DFT results

Cs2MnO4 (cesium manganese oxide) (Pnma) | r²SCAN+U | rms vibrational amplitude of O in the a direction at 298 K 0.163 Å | RMS atomic displacement (O, b axis, 298 K) 0.169 Å | u_rms of O along c at 298 K 0.166 Å
orthorhombic LuFeO3 | r²SCAN+U | rms vibrational amplitude of O in the a direction at 298 K 0.072 Å | RMS atomic displacement (O, b axis, 298 K) 0.080 Å | u_rms of O along c at 298 K 0.075 Å
MnIn2AlS6 (manganese indium aluminum sulfide) (C2/c) | r2SCAN meta-GGA | rms vibrational amplitude of Mn in the a direction at 298 K 0.106 Å | RMS atomic displacement (Mn, b axis, 298 K) 0.085 Å | u_rms of Mn along c at 298 K 0.103 Å | rms vibrational amplitude of In in the a direction at 298 K 0.107 Å | RMS atomic displacement (In, b axis, 298 K) 0.103 Å | u_rms of In along c at 298 K 0.101 Å
LiBaZr2F11 (lithium barium zirconium fluoride) (I4/m) | r2SCAN meta-GGA | u_rms of F along c at 298 K 0.107 Å | r.m.s. amplitude of thermal vibration of F transverse to the c-axis at T = 298 K 0.110 Å
CsBe4(BO3)3 (Pnma) | r2SCAN meta-GGA | rms vibrational amplitude of Cs in the a direction at 298 K 0.117 Å | RMS atomic displacement (Cs, b axis, 298 K) 0.129 Å | u_rms of Cs along c at 298 K 0.109 Å | rms vibrational amplitude of Be in the a direction at 298 K 0.073 Å | RMS atomic displacement (Be, b axis, 298 K) 0.072 Å | u_rms of Be along c at 298 K 0.084 Å
SrGaAlS4 (P4/nbm) | r2SCAN meta-GGA | u_rms of Sr along c at 298 K 0.134 Å | r.m.s. amplitude of thermal vibration of Sr transverse to the c-axis at T = 298 K 0.105 Å | u_rms of Ga along c at 298 K 0.075 Å | r.m.s. amplitude of thermal vibration of Ga transverse to the c-axis at T = 298 K 0.110 Å | u_rms of Al along c at 298 K 0.082 Å | r.m.s. amplitude of thermal vibration of Al transverse to the c-axis at T = 298 K 0.102 Å
CaRuO3 (Pnma) | r2SCAN meta-GGA | rms vibrational amplitude of O in the a direction at 298 K 0.078 Å | RMS atomic displacement (O, b axis, 298 K) 0.079 Å | u_rms of O along c at 298 K 0.078 Å
BaCuInF7 (C2/c) | r2SCAN meta-GGA | rms vibrational amplitude of In in the a direction at 298 K 0.081 Å | RMS atomic displacement (In, b axis, 298 K) 0.084 Å | u_rms of In along c at 298 K 0.094 Å | rms vibrational amplitude of F in the a direction at 298 K 0.126 Å | RMS atomic displacement (F, b axis, 298 K) 0.126 Å | u_rms of F along c at 298 K 0.127 Å
Nb-Fe-Pt-Sn compound Nb2FePtSn2 (I-42d) | r2SCAN meta-GGA | u_rms of Sn along c at 298 K 0.065 Å | r.m.s. amplitude of thermal vibration of Sn transverse to the c-axis at T = 298 K 0.065 Å
CaSnS2 (P21/m) | r²SCAN+rVV10 | rms vibrational amplitude of S in the a direction at 298 K 0.102 Å | RMS atomic displacement (S, b axis, 298 K) 0.094 Å | u_rms of S along c at 298 K 0.097 Å
CsEuBr3 (cesium europium bromide) (Pnma) | r²SCAN+rVV10 | rms vibrational amplitude of Cs in the a direction at 298 K 0.222 Å | RMS atomic displacement (Cs, b axis, 298 K) 0.196 Å | u_rms of Cs along c at 298 K 0.244 Å | rms vibrational amplitude of Eu in the a direction at 298 K 0.137 Å | RMS atomic displacement (Eu, b axis, 298 K) 0.140 Å | u_rms of Eu along c at 298 K 0.149 Å
BaYAgTe2Se (Cmcm) | r²SCAN+rVV10 | rms vibrational amplitude of Ag in the a direction at 298 K 0.138 Å | RMS atomic displacement (Ag, b axis, 298 K) 0.129 Å | u_rms of Ag along c at 298 K 0.123 Å | rms vibrational amplitude of Ba in the a direction at 298 K 0.100 Å | RMS atomic displacement (Ba, b axis, 298 K) 0.113 Å | u_rms of Ba along c at 298 K 0.112 Å